First-principles data

HISS predicts that H interstitial in amorphous InGaZnO$_4$ (cooling rate 3 K/ps) (N = 168 atoms, sample 4) (remark: a learned potential made the glass; not checked against measurements) has a conduction band minimum minus the (+1/-1) transition level from the lowest formation energy over sites in each charge state (only the hydride included for -1) of -0.54 eV and a depth of the thermodynamic transition level ε(+1/-1) below the CBM, using the most stable site for each charge of -0.44 eV.